Calculated properties

Task: estimate the HSE06 result for the (Va_Zn + Ga_Zn) complex in wurtzite ZnO (P6_3mc) (charge +1, spin 1, about Cs symmetry, nucleus: Zn with 4 O at 1.94 to 2.00 Å, 2.0 Å from the atom with the most spin, mean of 2 alike, the higher in isotropic coupling's size of 2 such) (remark: the isotropic part lacks core polarization).
Answer: principal ⁶⁷Zn hyperfine value (smallest in size) -8.68 MHz, principal ⁶⁷Zn hyperfine value (middle in size) -9.18 MHz and principal ⁶⁷Zn hyperfine value (largest in size) -11.8 MHz